ZrPtPd2 (Cmcm, orthorhombic), (001) surface plane, 6.9 Å film
functional: SOGGA
calculated energy gap: 0.00 eV

YNiSiN, (100)-cut slab, about 7 Å thick (on the ordered crystal's own axes), with Cu for the outermost Ni
functional: r2SCAN
calculated energy gap: 0.00 eV

PtCu2Al (C2/m, monoclinic), (010) surface plane, 6.9 Å film
functional: LDA
remark: doubtful: it includes the strain energy of another functional's geometry
surface energy per unit area: 2.46 J m⁻²

Y2ScN3 (P-3m1, trigonal), substitutional La impurity at the Y site (LaY), 1 in 18
functional: optB88-vdW
calculated E_gap (HOMO-LUMO): 0.091 eV